Computed values

PET-MAD-S 1.6 (machine-learned potential) gives MgZrZn in P4/nmm (+3.6% biaxial strain in the (001) plane) (remark: without LO-TO splitting) a highest optical phonon frequency at Γ of 251 1/cm. PBEsol+D3(BJ) predicts that Zn4TeSeCl4 in C2/m, monoclinic (remark: doubtful: it includes the strain energy of another functional's geometry) has a ΔE_mix vs. P-3m1 Zn2SeCl2 and P-3m1 Zn2TeCl2 of 12.12 meV per atom. SCAN+rVV10 gives SrPdO3 in P6322 a V/N of 15.1 A^3/atom. r2SCAN+rVV10 predicts that boron antimonide (BSb) in R-3m, rhombohedral has a near-Fermi-level density of states (DOS, window half-width ≈ 0.2 eV) of 0.043 states/eV per atom. DFT-PBEsol predicts that Ge2SiN4 in Fd-3m, cubic has a V/N of 9.4 A^3/atom. r2SCAN+rVV10 gives NiCuC4N4 in Cmcm (remark: doubtful) a directionally averaged hole effective mass (harmonic mean) of 3.002 m0. HISS+SOC predicts that V3W in P4/mmm, tetragonal has a V/N of 13.7 A^3/atom. SOGGA gives Mg3ZrAg4 in P4/mmm, tetragonal a near-Fermi-level density of states (DOS, window half-width ≈ 0.2 eV) of 0.526 states/eV per atom. rev-vdW-DF2 predicts that Ge2Bi2Se5 in R3m, rhombohedral has a min. optical phonon freq. at Γ (imag. as negative) of 24.72 1/cm. PET-OMAD-S (machine-learned potential) gives KNa2P in Pmmn, orthorhombic a formation enthalpy of -0.28 eV per atom. AM05 predicts that BaMnGa2Ge in P4/mmm, tetragonal has a min. optical phonon freq. at Γ (imag. as negative) of 103.2 1/cm. DFT-r2SCAN predicts that La3Y3InGa2Ge3 in C2, monoclinic ((001) biaxial strain, ε = +1.5%) has a longest center-to-vertex distance in the Ge coordination polyhedron of 2.810 Å and an ε⊥ (normal to the (001) plane) of -0.781 %. rVV10 gives HfPtS4 in P-3m1, trigonal ((0001) biaxial strain, ε = -1%) a min. optical phonon freq. at Γ (imag. as negative) of 27.54 1/cm. r2SCAN+rVV10 predicts that ScAgCuSn in F-43m, cubic has a formation enthalpy of -0.29 eV per atom. DFT-PBEsol predicts that GeSi2 in Imma, orthorhombic has a lattice constant a of 3.896 Å, a unit-cell parameter b of 11.67 Å, a cell length c of 5.499 Å, a mass density of 3.420 g/cm³, a mean nearest-neighbor separation of 2.367 Å and a d_min(Si–first shell) of 2.350 Å. DFT-PBEsol gives Sr2CaInO in P4/mmm, tetragonal a formation enthalpy of -1.39 eV per atom. r2SCAN+SOC gives CaGa6 in P4/mmm a V/N of 19.8 A^3/atom. r2SCAN-L gives Sc2CuIn in P4/mmm (at 1 GPa) a calculated band gap of 0.00 eV. mBJ predicts that MgCd2Zn2S5 in Imm2, orthorhombic has an electron effective mass m* of 0.30 m0. PBEsol+D3(BJ) predicts that SiSn in Cm, monoclinic has a V/N of 26.0 A^3/atom. DFT-r2SCAN predicts that In4Al3P6As in Cm, monoclinic has an average of the 4 shortest interatomic distances from the As site of 2.540 Å. WC predicts that B19 TiPd has a near-Fermi-level density of states (DOS, window half-width ≈ 0.2 eV) of 1.183 states/eV per atom and a mean Fermi speed of 2.985 10⁵ m/s. DFT-r2SCAN predicts that CaTaIr in P4/nmm has a near-Fermi-level density of states (DOS, window half-width ≈ 0.2 eV) of 0.626 states/eV per atom, a direction-averaged Drude plasma frequency of 3.947 eV, an unscreened plasma energy in the basal plane of 4.631 eV, a Drude ħω_p (c-axis component) of 1.958 eV, a mean ρ0 × λ over crystal directions of 15.88 10⁻¹⁶ Ω m² and a resistivity–mean free path product in the basal plane of 11.50 10⁻¹⁶ Ω m². MACE-MPA-0+D3(BJ) (machine-learned potential) predicts that Ca3GeO in Imma, orthorhombic ((001) biaxial strain, ε = +1.5%) has a min. optical phonon freq. at Γ (imag. as negative) of -44.71 1/cm. rVV10 predicts that Hf6TeSe3 in Amm2, orthorhombic has a V/N of 23.1 A^3/atom. DFT-HSE06 gives ζ′-Au5Sn (P = 10 GPa) a min. optical phonon freq. at Γ (imag. as negative) of 47.62 1/cm. DFT-r2SCAN predicts that Ga2AlInAs3Sb in Cm, monoclinic ((100) biaxial strain, ε = +1%) has a longest center-to-vertex distance in the Al coordination polyhedron of 2.631 Å and an ε⊥ (normal to the (100) plane) of -0.480 %. DFT-r2SCAN predicts that AgInSiTe4 in I-4, tetragonal has a min. optical phonon freq. at Γ (imag. as negative) of 42.17 1/cm and a κph(300 K) perpendicular to the c axis of 2.187 W m-1 K-1. DFT-r2SCAN predicts that InGaAl4P2Sb4 in Cm, monoclinic has a lattice constant a of 7.346 Å, a unit-cell parameter b of 12.70 Å, a cell length c of 7.346 Å, a mass density of 4.319 g/cm³, a mean nearest-neighbor separation of 2.488 Å and an interaxial angle β in the conventional cell of 109.2 °. DFT-HSE06 predicts that HfZr3Pd2 in P4mm, tetragonal has a V/N of 19.9 A^3/atom. DFT (LDA) gives Si2CGe in Fmm2, orthorhombic ([001] axis strained uniaxially by -2.4%) a near-Fermi-level density of states (DOS, window half-width ≈ 0.2 eV) of 0.051 states/eV per atom, a strain energy Es of 4.912 meV per atom and a stress along the uniaxial loading direction (positive for tension) of -4.017 GPa. WC predicts that RbBaHgBi in F-43m has a formation enthalpy of -0.60 eV per atom.